Computed values

Calculations on MgNiO(OH)F (P3m1) with hybrid DFT (HSE06) yield a calculated least direct gap of 4.22 eV and a density of 3.85 g/cm³. With r2SCAN+U, we obtain for CuZnMnO4 (Imma) a calculated least direct gap of 0.90 eV. Calculations on double perovskite K2LiInF6 with hybrid DFT (HSE06) yield a calculated least direct gap of 7.87 eV. With hybrid DFT (HSE06), we obtain for caesium hexafluorohafnate (Cs2HfF6) (P-3m1) a calculated least direct gap of 9.57 eV. Calculations on ThI2Cl2 (I41md) with r2SCAN+rVV10 yield a calculated least direct gap of 2.75 eV. With hybrid DFT (HSE06), we obtain for K3Au3Bi2 (C2/m) a calculated least direct gap of 1.27 eV. Calculations on Ba2TbSbO6 (Fm-3m) with hybrid DFT (HSE06) (remark: 4f levels left out) yield a calculated least direct gap of 5.90 eV. Calculations on MgAlSbSe (Pmn21) with hybrid DFT (HSE06) yield a calculated least direct gap of 2.12 eV. With r2SCAN+U, we obtain for strontium nickel molybdate (Sr2NiMoO6) (I4/m) a calculated least direct gap of 2.58 eV. With hybrid DFT (HSE06), we obtain for scheelite-type lithium scandium tetrafluoride a calculated least direct gap of 8.88 eV. With hybrid DFT (HSE06), we obtain for half-Heusler HfRhAs (F-43m) a calculated least direct gap of 0.99 eV. Calculations on Na2HfF6 (R3) with hybrid DFT (HSE06) yield a calculated least direct gap of 9.32 eV, a density of 3.84 g/cm³ and an energy above competing phases of 30 meV/atom.